## Ba3Au (Cmcm), neutral H at an interstitial site, supercell of 24 atoms, under gold-rich conditions
GGA-PBEsol results
defect formation energy: -0.70 eV

## Na2AgSbCl6 (R3), neutral Sb vacancy, 40-atom cell, from the pure elements
SevenNet-l3i5 (machine-learned potential) results
defect formation energy: 2.61 eV

## InGa3Al4P8 (R3m), neutral P vacancy (site 8 of 8), 48-atom cell, from the pure elements
r²SCAN results
defect formation energy: 2.45 eV

## Sr2IrPt3Al4 (P-4m2), neutral Ir self-interstitial, 30-atom supercell, referenced to the pure elements
r²SCAN results
remark: doubtful: a label or description may not fit the structure that was computed
defect formation energy: 1.85 eV

## ZnInNO (Pca21), neutral In-on-Zn antisite defect, 32-atom supercell, referenced to the pure elements
r²SCAN results
defect formation energy: 0.69 eV

## RhPtPdSn (Pmmm), neutral Rh-on-Sn antisite defect, 32-atom supercell, referenced to the pure elements
PET-OMat-S (machine-learned potential) results
defect formation energy: 2.19 eV

## Mg3Sc3Rh2 (P-62m), neutral vacant Sc site, 24-atom supercell, referenced to the pure elements
PET-OMat-S (machine-learned potential) results
defect formation energy: 2.66 eV

## Ga6AlP3As4 (Imm2), neutral Al-on-P antisite defect (site 3 of 3), 28-atom supercell, referenced to the pure elements
r²SCAN results
defect formation energy: 2.99 eV

## Ti3CoPd2 (P4/mmm), neutral vacant Co site, 24-atom supercell, referenced to the pure elements
MACE-MPA-0 (machine-learned potential) results
defect formation energy: 1.83 eV

## Y4FeGa12 (Im-3m), neutral vacant Ga site (5-fold site), 34-atom supercell, referenced to the pure elements
r²SCAN+rVV10 results
remark: doubtful: it includes the strain energy of another functional's geometry
defect formation energy: 1.64 eV

## Pb2AsI (R3m), neutral H at an interstitial site, 28-atom supercell, referenced to the pure elements
r²SCAN+SOC results
remark: doubtful: it includes the strain energy of another functional's geometry
defect formation energy: 0.76 eV

## Pb5SSe3Te (Cm), neutral Pb-on-Se antisite defect (site 3 of 3), 30-atom supercell, referenced to the pure elements
r²SCAN results
defect formation energy: 3.10 eV

## La4CuZn (P4/mmm), neutral La-on-Zn antisite defect, 24-atom supercell, referenced to the pure elements
MACE-MPA-0 (machine-learned potential) results
defect formation energy: 1.16 eV

## ordered Hg0.5Zn0.5Te (Pna21), neutral vacant Te site (site 1 of 2), 32-atom supercell, referenced to the pure elements
r²SCAN results
defect formation energy: 1.77 eV

## Sc7P3 (P63mc), neutral Sc vacancy (site 1 of 3), 40-atom cell, Sc-rich
r²SCAN+rVV10 results
defect formation energy: 2.77 eV

## CdHgSSe (Cm), neutral vacant Se site (next to 1 Cd and 3 Hg), 32-atom supercell, referenced to the pure elements
HSE results
remark: doubtful: it includes the strain energy of another functional's geometry
defect formation energy: 1.73 eV

## Sn3S2Se4, neutral Sn vacancy (next to 1 S and 5 Se) in a sheet, 27-atom cell, from the pure elements
LAK results
remark: doubtful: it includes the strain energy of another functional's geometry
defect formation energy: 2.84 eV

## ordered WSe1.5Te0.5 (P-6m2), neutral Te-on-Se antisite defect (site 1 of 3), 36-atom supercell, referenced to the pure elements
HSE results
remark: doubtful: it includes the strain energy of another functional's geometry
defect formation energy: 0.78 eV

## ZrTi4S10 (P-3m1), neutral S-on-Ti antisite (site 2 of 2), 45-atom cell, from the pure elements
SevenNet-l3i5+D3(BJ) (machine-learned potential) results
defect formation energy: 5.30 eV

## Mg2Zn3Se4Te (R3m), neutral Te-on-Se antisite defect (site 4 of 4), 40-atom supercell, referenced to the pure elements
vdW-DF-cx results
remark: doubtful: it includes the strain energy of another functional's geometry
defect formation energy: 1.21 eV

## ordered Mg0.2Zn0.8 (C2/m), neutral vacant Zn site, supercell of 30 atoms, under zinc-rich conditions
PET-OMAD-S (machine-learned potential) results
defect formation energy: 0.42 eV

## Hf2Mo2C3 (P-1), neutral C vacancy (next to 4 Hf and 2 Mo), 35-atom cell, from the pure elements
rev-vdW-DF2 results
remark: doubtful: it includes the strain energy of another functional's geometry
defect formation energy: 1.80 eV

## HfZrS2Se2 (P21/m), neutral Se-on-Hf antisite, 24-atom cell, from the pure elements
DFT-LDA results
remark: doubtful: it includes the strain energy of another functional's geometry
defect formation energy: 5.18 eV

## Mn2Zn5Ga (Pbam), neutral Zn vacancy (site 3 of 3), 32-atom cell, from the pure elements
PET-OMat-S (machine-learned potential) results
defect formation energy: 1.02 eV